Computed values

diffusion of subsurface O toward the Si-terminated tetragonal MoSi2(112) surface, most weakly bound atom of a 9.7 atoms/nm² O adlayer (8 per cell), the rest remaining adsorbed, from its most stable site at a depth of 2.15–4.3 Å to its most stable subsurface site within 2.15 Å of the surface by rev-vdW-DF2 (remark: not checked against measurements; the layer reconstructs the surface, and other reconstructions may be lower; a lower minimum on the inner side makes the barrier from there higher; not the effective barrier, as the route passes a lower minimum that would trap the atom) -> energy of the saddle point relative to the starting site, without zero-point energy 0.62 eV
amorphous Ga2O3 (a-Ga2O3), O atom (bonded to 3 Ga; 2.68 Å from the defect) at interstitial H (charge -1; as a hydroxyl; nearest metals Ga at 2.4 Å, Ga at 2.4 Å, Ga at 2.6 Å, Ga at 2.6 Å and Ga at 2.6 Å) by HSE06 on r2SCAN geometries (remark: such values missed their lab check; a learned potential made the glass; metals trap two of the electrons; includes a lasting rearrangement of the glass) -> ¹⁷O QCC (C_Q) 5.23 MHz
indium zinc oxide (amorphous, 2 In per 1 Zn), O atom (bonded to 2 In and 2 Zn; 3.10 Å from the defect) at an O vacancy (charge +2; the missing O was bonded to 1 In and 3 Zn; nearest metals Zn at 1.9 Å, Zn at 2.3 Å, Zn at 2.4 Å, In at 2.5 Å and In at 3.3 Å) by r²SCAN (remark: not checked against measurements; a learned potential made the glass; without the cell's charged background, about 0.2 eV higher per unit of positive charge; with the core hole its sign may differ) -> initial-state contribution to the O 1s binding energy shift from the average over O atoms in the defect-free film 0.08 eV, initial-state O 1s core-level binding energy shift relative to the same atom in the defect-free structure 0.12 eV
gaseous HfHCl, name: chlorohydridohafnium by binary-encounter-Bethe (BEB) theory on G0W0 levels//ωB97X-D3(BJ) (remark: not checked against measurements; spin-contaminated) -> kiz (Maxwellian, Te = 2 eV) 9.9e-16 m³/s, kiz (Maxwellian, Te = 3 eV) 5.2e-15 m³/s, kiz (Maxwellian, Te = 5 eV) 2.4e-14 m³/s, kiz (Maxwellian, Te = 10 eV) 9.3e-14 m³/s
O-covered Ir(111) (0.25 ML, fcc sites, 2×2), surface Ir atom (bonded to 9 Ir, and to F of the adsorbate; 1.3 Å below the adsorbate-free surface's top heavy atom) beside intact adsorbed CF3, θ = 0.98 nm⁻² by RPBE ΔSCF on r2SCAN+rVV10 geometries (remark: its lab check passed, but had no case like this; a bond of the surface opens) -> Ir 4f7/2 core-level binding energy relative to EF (calibrated against one experimental peak) 60.30 eV, Ir 4f7/2 chemical shift referenced to the substrate's own Ir 4f7/2 line -0.50 eV
organosilicate glass (SiCOH) with CH3/Si = 1 (Si22C22O33H66 model), one Cl2 molecule by transition-state theory on r2SCAN on r2SCAN+rVV10 geometries (remark: not checked against measurements; the glass is a bond-switching model; for the intact gas, which may also react with the glass; uncertain by an order of magnitude or more; a real film may be far more permeable; in some cells what the saddle joins is unconfirmed, or the barrier is only a lower bound for its path, or a lower path may be missing, or one of the path's saddles is unconfirmed, so the barrier may be too low, or the top is approximate, as no saddle converged) -> lg P at 25 °C (permeability P in mol/(m·s·Pa), dilute permeant, median over 5 cells) -29.6, lg P at 200 °C (permeability P in mol/(m·s·Pa), dilute permeant, median over 5 cells) -24.4, lg P at 400 °C (permeability P in mol/(m·s·Pa), dilute permeant, median over 5 cells) -21.7
HO2⁻ oxidation of the Si-Si bond in Si(OH)3-Si(GeH3)3, a cluster model of SiGe, in water, stepwise oxidation mechanism, 3 additional explicit waters, etchant concentration 1 mol/L by ωB97M-V/SMD//B3LYP-D4 (remark: this method missed its lab check) -> ΔG‡(25 °C, largest rise from reactants or any earlier minimum) 41.8 kJ mol⁻¹, log10 of the reaction rate per bond in 1/s from the Eyring equation at 25 °C with 1 M etchant 5.5, dilute-limit log k at 25 °C (k = second-order Eyring rate constant per bond in M⁻¹ s⁻¹) 8.7
amorphous In-Ga oxide (In:Ga = 2:1), O atom (bonded to 2 In and 1 Ga; 3.69 Å from the defect) at interstitial H (charge +1; as a hydroxyl; nearest metals In at 2.4 Å, In at 2.4 Å, In at 3.0 Å, Ga at 3.1 Å and Ga at 3.1 Å) by LAK on r2SCAN geometries (remark: such values missed their lab check; a learned potential made the glass; the sign means little, as η is near 1) -> ¹⁷O QCC (C_Q) 4.42 MHz